First-principles data

Task: estimate the HSE06, on the structure from r2SCAN result for SrTa2O6 (P-31m).
Answer: optical dielectric constant ε∞ calculated with HSE06 3.57

Task: estimate the r2SCAN+rVV10 result for Ga2Hg3S2Br4 (No. 2).
Answer: volume 27.7 Å^3/atom

Task: estimate the DFT-PBEsol result for PbLi6Si2 (No. 164).
Answer: volume 15.7 Å^3/atom

Q: What does DFT-r2SCAN give for TiScN (No. 166)?
A: The ΔEf is -1.40 eV per atom.

Q: What does DFT-r2SCAN give for HfBiSbO6 (No. 149) (remark: without LO-TO splitting)?
A: The highest optical phonon frequency at Γ is 655 cm-1.

Task: estimate the DFT-HSE06 result for Hg2BO3 (C2/m).
Answer: theoretical band-gap energy 3.51 eV

Task: estimate the r2SCAN, averaged at 300 K result for Bi2OS2 (P4/nmm).
Answer: average effective mass of holes 0.23 m₀

Q: What does DFT-r2SCAN give for Zn2Cu3Li (No. 164)?
A: The total magnetic moment per atom is 0.00 μB/atom.